Formula  System  Theory  Remark  Upper-limit estimate of log10(k∞ / s⁻¹) at T = 200 °C  Upper-limit estimate of log10(k∞ / s⁻¹) at T = 300 °C  Upper-limit estimate of log10(k∞ / s⁻¹) at T = 400 °C
gas-phase reaction PtCl2(cod) → PtCl2 + cod  cod: 1,5-cyclooctadiene  a collision-limit estimate on ωB97M-V//PBE0-D3(BJ)  not checked against measurements; spin-orbit coupling is treated only roughly  -14.0  -8.2  -4.1
gas-phase reaction Al(vinyl)Cl2 → AlCl2 + vinyl  -  a collision-limit estimate on PBE0-D3(BJ)  not checked against measurements  -21.6  -14.5  -9.6
gas-phase reaction CrO2(NH2)2 → CrO2(NH2) + NH2  -  a collision-limit estimate on PBE0-D3(BJ)  not checked against measurements  -9.4  -4.6  -1.3
the gas-phase reaction Si2H6 → SiH3 + SiH3  -  a collision-limit estimate on PBE0-D3(BJ)  not checked against measurements  -16.3  -10.3  -6.2
gas-phase reaction Cu(nacnac)(C2H4) → Cu(nacnac) + C2H4  nacnac: N,N'-dimethyl-2,4-pentanediiminato  a collision-limit estimate on r2SCAN-D4//PBE0-D3(BJ)  not checked against measurements  0.5  3.6  5.8
gas-phase reaction [La(NCO)3]2 → 2 La(NCO)3  -  a collision-limit estimate on ωB97M-V//PBE0-D3(BJ)  not checked against measurements; unsure, as CCSD(T) disagrees; the dimer is a loose pair  -10.5  -5.1  -1.3
gas-phase reaction GaCl2(NMe2) → GaCl2 + NMe2  -  a collision-limit estimate on PBE0-D3(BJ)  not checked against measurements  -12.7  -7.1  -3.1
gas-phase reaction CrO2I2 → CrO2I + I  -  a collision-limit estimate on CCSD(T)//PBE0-D3(BJ)  not checked against measurements; a large T1 diagnostic  -2.9  0.5  3.0
gas-phase reaction [AlH2F]2 → 2 AlH2F  -  a collision-limit estimate on r2SCAN-D4//PBE0-D3(BJ)  not checked against measurements  -2.1  1.5  3.9
gas-phase reaction AlMe2F → AlMeF + Me  -  a collision-limit estimate on CCSD(T)//PBE0-D3(BJ)  not checked against measurements  -20.6  -13.9  -9.3
gas-phase reaction TeMe(NiPr2) → TeMe + NiPr2  -  a collision-limit estimate on ωB97M(2)//PBE0-D3(BJ)  not checked against measurements; spin-orbit coupling is treated only roughly  0.0  3.3  5.7
gas-phase reaction GeH3(NEtMe) → GeH2(NEtMe) + H  -  a collision-limit estimate on ωB97M-V//PBE0-D3(BJ)  not checked against measurements  -19.5  -13.2  -8.7
gas-phase reaction P(OSiMe3)3 → P(OSiMe3)2 + OSiMe3  -  a collision-limit estimate on PBE0-D3(BJ)  not checked against measurements  -27.2  -18.8  -12.8
gas-phase reaction [Sr(OH)2]2 → 2 Sr(OH)2  -  a collision-limit estimate on r2SCAN-D4//PBE0-D3(BJ)  not checked against measurements  -9.8  -5.1  -1.8
gas-phase reaction InCl2(NH2) → InCl(NH2) + Cl  -  a collision-limit estimate on ωB97M-V//PBE0-D3(BJ)  not checked against measurements  -24.8  -17.5  -12.4
gas-phase reaction MgCl(SH) → MgCl + SH  -  a collision-limit estimate on ωB97M(2)//PBE0-D3(BJ)  not checked against measurements  -20.2  -13.8  -9.3